Formula, Symmetry, Theory, E_form [eV atom⁻¹], experiment
CuIn2AsTe2, Cc, HSE06, -0.38, -
tetragonal scandium molybdenum germanide (Sc2MoGe2), P4/mbm, r2SCAN, -0.67, -
tetragonal gold gallium selenide (AuGaSe2), I-42d, rev-vdW-DF2, -0.28, -
monoclinic yttrium manganese silicide (Y2MnSi2), C2/m, r2SCAN, -0.78, -
cubic Mo-Zn compound MoZn7, Fm-3m, r2SCAN, -0.01, -
tetragonal thorium silicate, I41/amd, r2SCAN, -3.63, "formation enthalpy = -2117.5 kJ/mol (thorite, 298.15 K)"
monoclinic zinc manganese tantalum oxide (Zn2MnTa2O8), C2/c, r²SCAN+U, -2.60, -
tetragonal copper tungsten selenide, I-42m, r²SCAN+rVV10, -0.36, -
SmRuC2, Cmcm, r2SCAN, -0.29, -
Mo2AlC MAX phase, -, r2SCAN, -0.17, -
cubic terbium manganese selenide (Tb2MnSe4), Fd-3m, r2SCAN, -1.82, -
BaPtGe3, I4mm, r2SCAN, -0.68, -
triclinic iron oxide (Fe38O39), P-1, r²SCAN+U, -1.44, -
monoclinic Cu2ZnSiTe3S, Cm, HSE06, -0.38, -
rhombohedral AlSiTe, R-3m, r²SCAN+rVV10, -0.29, -
monoclinic yttrium aluminum selenide (YAlSe3), Pm, r2SCAN, -1.59, -